r2SCAN predicts that a F-for-O substitution complexed with the H interstitial (F_O–H_i) in low quartz (SiO2) (charge 0) has a net Bader charge of one silicon atom located 0.7 Å from the centre of the defect of 3.10 e, a net Bader charge of one oxygen atom located 1.4 Å from the centre of the defect of -1.62 e, a net Bader charge of one oxygen atom located 1.6 Å from the centre of the defect of -1.60 e, a net Bader charge of one oxygen atom located 1.7 Å from the centre of the defect of -1.61 e, a net Bader charge of one silicon atom located 3.0 Å from the centre of the defect of 3.23 e and a net Bader charge of one silicon atom located 3.2 Å from the centre of the defect of 3.23 e.

r²SCAN on r²SCAN+rVV10 geometries gives a surface Si atom (bonded to 3 Si, and to Cl of the adsorbate; 0.4 Å below the adsorbate-free surface's top heavy atom; one of 3 alike) beside reacted GaCl3 (split into Ga (on Si) and 3 × Cl (on Si)) on adsorbate-free Si(100) with buckled Si-Si dimers in a p(2×2) arrangement (coverage 0.85 per nm²) (remark: other products may be lower) a Bader effective charge of silicon in the ground state of 0.50 e, a Bader charge of Si with the core hole (hole charge included) of -0.58 e and an initial-state Si 2p3/2 CLS range over like atoms (max − min) of 0.17 eV.